First-principles data

intermetallic Mg2Au3Ag4 (No. 12) (P = 5 GPa) was studied in r2SCAN meta-GGA, where its lattice constant a equals 9.252 Å, its lattice constant b equals 4.035 Å, its lattice constant c equals 8.558 Å, its density equals 11.88 g/cm³, its mean distance to the nearest neighbour equals 2.807 Å and its shortest distance from Au to its first shell of neighbours equals 2.789 Å.
ZnN (F-43m) was studied in r2SCAN meta-GGA, where its density of states within about 0.2 eV of the Fermi level equals 0.752 states/eV per atom and its mean Fermi velocity equals 4.669 10⁵ m/s.